{"formula": "Mo(110), with half a layer of O in threefold hollows (2×1)", "case": "surface Mo atom (bonded to O and 9 Mo, and to N and 2 F of the adsorbate; 0.9 Å below the adsorbate-free surface's top heavy atom) beside reacted NF3 (split into N (on Mo) and 3 × F (on Mo)), coverage 0.89 per nm²", "xc": "PBEsol ΔSCF on r2SCAN+rVV10 geometries", "remark": "its lab check passed, but had no case like this; other products may be lower", "Mo 3d5/2 binding energy (referenced to the Fermi level, calibrated to one measured line) [eV]": 228.59, "Mo 3d5/2 binding energy shift relative to the substrate peak [eV]": 0.69}
{"formula": "the aqueous reaction H11N5Si3 (SMILES N[Si]1(N)N[SiH2]N[SiH2]N1) + H2O → Si(OH)(NH2)2(NHSiH2NHSiH2NH2)", "case": "undissociated molecules at 1 mol/L in pure water, no explicit solvent", "xc": "DLPNO-CCSD(T)/CBS//B3LYP-D4 plus ωB97M-V/SMD solvation", "remark": "checked against only a few measurements", "G(products) − G(reactants) at 25 °C [kJ/mol]": -25.9}
{"formula": "conversion of CH3C(O)OOH and Si(OH)(GeH3)(SiH3)2 to CH3COOH and Si(OH)(SiH3)2(OGeH3) in an aqueous medium", "case": "un-ionized molecules at 1 M in pure water, without explicit solvation", "xc": "r2SCAN-D4/SMD//B3LYP-D4", "remark": "checked against only a few measurements", "G(products) − G(reactants) at 25 °C [kJ/mol]": -427.2}
{"formula": "substrate-free HfO2 film 6 cation layers thick, cut parallel to the (110) plane of the tetragonal P42/nmc crystal", "case": "indices based on a 3.6 × 3.6 × 5.2 Å unit cell, -3% in-plane biaxial strain, no adsorbates", "xc": "r2SCAN+rVV10", "remark": "not checked against measurements; it may have no barrier to the lower form; only metastable", "average bond distance in metal layer 1 counting inward from the surface (mean of top and bottom) [Å]": 2.046, "average bond distance in metal layer 2 counting inward from the surface (mean of top and bottom) [Å]": 2.122, "average bond distance in metal layer 3 counting inward from the surface (mean of top and bottom) [Å]": 2.135}
{"formula": "O at an interstitial site in amorphous In-Ga-Zn oxide (In:Ga:Zn = 3:2:1 at. ratio)", "case": "at a site where it rests at charge 0 as a peroxide ion, with O bonded to Ga at 1.93 Å, In at 2.28 Å, and O bonded to In at 2.25 Å, Fermi level at the conduction band minimum, against ½O2", "xc": "DD-PBE0", "remark": "a learned potential made the glass; not checked against measurements, and a related check on crystals missed; a single hole may be bound too weakly; one site in one model; a lower form of another sort isn't counted", "defect formation energy E^f[X^q] for q = -1 [eV]": 0.52}
{"formula": "a free-standing (010) film of 6 cation layers cut from antipolar orthorhombic (Pbca) ZrO2", "case": "indexed on a 10.1 × 5.3 × 5.1 Å cell, at -1.5% biaxial strain, bare", "xc": "one-shot HSE06 on r2SCAN+rVV10 orbitals and geometries", "remark": "not checked against measurements; the k-mesh can miss a band edge", "electron affinity (EA) based on the bulk conduction band edge, averaged over the top and bottom surfaces [eV]": 3.35}
{"formula": "the gas-phase dissociative ionization e⁻ + POI2 → POI + I⁺ + 2 e⁻", "xc": "B2GP-PLYP-D3(BJ)//ωB97X-D3(BJ)", "remark": "not checked against measurements", "thermochemical threshold Eth(0 K) [eV]": 10.89}
{"formula": "AlN (aluminum nitride)", "case": "Si substitutional on N (SiN), total spin moment of 0 μB in the +5 charge state and 1 μB in the +4 charge state, with a metastable structure in the +4 charge state", "xc": "DD-r2SCAN", "remark": "the same atoms are lower as another defect; it has rearranged away from the named sites; one charge is never the lowest (negative U); an unsure charge correction", "configuration coordinate displacement ΔQ for the +5/+4 transition [amu^½ Å]": 7.21, "maximum atomic displacement between charge states +5 and +4 [Å]": 0.95}
{"formula": "the reaction Ta(HF)NF2* → TaNF2* + HF* on N-terminated ε-TaN(10-11)", "xc": "r2SCAN+rVV10//rev-vdW-DF2", "remark": "the same calculation in rev-vdW-DF2 missed its lab check; freeing the products takes more than this barrier; a reactant or product has no intact minimum; further bonds break past the saddle", "activation energy from the adsorbed reactant [eV]": 0.13}
{"formula": "rutile tin dioxide", "sg": "P42/mnm, No. 136", "case": "F substitutional on O (FO), direction-averaged, q = +1, n_def = 1e20 cm⁻³, carrier-phonon scattering not included", "xc": "HSE06 (partly with r2SCAN force constants) + T-matrix and Boltzmann transport", "remark": "the same calculation in r2SCAN missed its lab check on dopants that give free carriers; the defect's scattering is probably a little low", "phonon thermal conductivity at 300 K with defect-induced force-constant changes but no mass difference [W/(m·K)]": 43.7}
{"formula": "amorphous InGaZnO4", "case": "In atom (neighbours O at 2.06, 2.12, 2.13 and 2.19 Å; H at 1.86 Å; nearest metal In at 3.16 Å; 1.86 Å from the defect) at interstitial H (charge -1; as H on metal; nearest metals In at 1.9 Å, In at 2.2 Å, Ga at 2.6 Å, Ga at 2.6 Å and Zn at 2.8 Å)", "xc": "r2SCAN ΔSCF", "remark": "not checked against measurements; a learned potential made the glass; usually not the lowest form at this charge; without the cell's charged background, about 0.2 eV higher per unit of positive charge", "In 3d chemical shift in binding energy, referenced to the average of all In sites in the defect-free film [eV]": -0.27}
{"formula": "Si(001) 2×1 surface without co-adsorbates", "case": "reaction SiHCl* → SiH* + Cl* (decomposition of an adsorbed fragment; the group's Cl moves to a surface Si atom that is two bonds from its site) bridging the two atoms of one dimer (Si and Si), cell cross-section 2.36 nm² parallel to the surface", "xc": "r2SCAN+rVV10", "R(Cl-Si) in the transition-state geometry, new bond [Å]": 2.26, "TS bond length of the Si–Cl bond that is cleaved [Å]": 2.49, "lower bound on the imaginary vibrational wavenumber of the transition state [cm^-1]": 107}